DFT results

When Ca$_{2}$CdAg in P4/mmm, No. 123 is calculated with r²SCAN+SOC (remark: doubtful: it includes the strain energy of another functional's geometry), the CaAg–CaCd mixing energy (Pm$\bar{3}$m endmembers as reference) is 18.66 meV/atom.